First-principles data

Ba4Cu3Zn (Pmm2) | DFT (r2SCAN) | bandwidth of hyperbolic dispersion: 0.00 eV | absorptive part ε_2 of the interband dielectric function averaged from 800 to 2500 nm: 32
CaMg12 (I4/mmm, #139) | DFT (r2SCAN) | bandwidth of hyperbolic dispersion: 0.00 eV | absorptive part ε_2 of the interband dielectric function averaged from 800 to 2500 nm: 62
Zr5CoPt2 (Pbam, #55) | DFT (r2SCAN) | bandwidth of hyperbolic dispersion: 0.00 eV | absorptive part ε_2 of the interband dielectric function averaged from 800 to 2500 nm: 52
In3Ga8 (Immm) | DFT (r2SCAN) | bandwidth of hyperbolic dispersion: 0.00 eV | absorptive part ε_2 of the interband dielectric function averaged from 800 to 2500 nm: 71
Mg5PdIn2 (I4/mmm, #139) | DFT (r2SCAN) | bandwidth of hyperbolic dispersion: 0.00 eV | absorptive part ε_2 of the interband dielectric function averaged from 800 to 2500 nm: 46
ordered Hf0.25Zr0.75Cu (Cm, #8) | DFT (r2SCAN) | bandwidth of hyperbolic dispersion: 0.00 eV | absorptive part ε_2 of the interband dielectric function averaged from 800 to 2500 nm: 49
BaSrAgIn (Amm2, #38) | DFT (r2SCAN) | bandwidth of hyperbolic dispersion: 0.00 eV | absorptive part ε_2 of the interband dielectric function averaged from 800 to 2500 nm: 26
SrPdZn (P6_3/mmc, #194) | DFT (r2SCAN) | bandwidth of hyperbolic dispersion: 0.00 eV | absorptive part ε_2 of the interband dielectric function averaged from 800 to 2500 nm: 18
Y2CuAl3 (P6_3/mmc, #194) | DFT (r2SCAN) | bandwidth of hyperbolic dispersion: 0.00 eV | absorptive part ε_2 of the interband dielectric function averaged from 800 to 2500 nm: 36
LaIr3AuB (P6/mmm, #191) | DFT (r2SCAN) | bandwidth of hyperbolic dispersion: 0.00 eV | absorptive part ε_2 of the interband dielectric function averaged from 800 to 2500 nm: 42
Sr3Ca3Pd4 (Amm2) | DFT (r2SCAN) | bandwidth of hyperbolic dispersion: 0.00 eV | absorptive part ε_2 of the interband dielectric function averaged from 800 to 2500 nm: 35
Sc3Ni3Ga (Cmcm, #63) | DFT (r2SCAN) | bandwidth of hyperbolic dispersion: 0.00 eV | absorptive part ε_2 of the interband dielectric function averaged from 800 to 2500 nm: 42
Ca3Al5 (P6_3/mmc, #194) | DFT (r2SCAN) | bandwidth of hyperbolic dispersion: 0.00 eV | absorptive part ε_2 of the interband dielectric function averaged from 800 to 2500 nm: 38
MgZn2-type TbOs2 | DFT (r2SCAN) | bandwidth of hyperbolic dispersion: 0.00 eV | absorptive part ε_2 of the interband dielectric function averaged from 800 to 2500 nm: 50
Ta3VGe2C2 (P3m1) | DFT (r2SCAN) | bandwidth of hyperbolic dispersion: 0.00 eV | absorptive part ε_2 of the interband dielectric function averaged from 800 to 2500 nm: 42
Ca3Au4Al7 (C2/m, #12) | DFT (r2SCAN) | bandwidth of hyperbolic dispersion: 0.00 eV | absorptive part ε_2 of the interband dielectric function averaged from 800 to 2500 nm: 53
La3N2Cl (P6_3/mmc, #194) | DFT (r2SCAN) | bandwidth of hyperbolic dispersion: 0.41 eV | absorptive part ε_2 of the interband dielectric function averaged from 800 to 2500 nm: 16
SrAl3 (Pmmn) | DFT (r2SCAN) | bandwidth of hyperbolic dispersion: 0.00 eV | absorptive part ε_2 of the interband dielectric function averaged from 800 to 2500 nm: 35
La6In5Ga (Cmmm, #65) | DFT (r2SCAN) | bandwidth of hyperbolic dispersion: 0.00 eV | absorptive part ε_2 of the interband dielectric function averaged from 800 to 2500 nm: 40
LiY3Tl4 (R-3m, #166) | DFT (r2SCAN) | bandwidth of hyperbolic dispersion: 0.00 eV | absorptive part ε_2 of the interband dielectric function averaged from 800 to 2500 nm: 38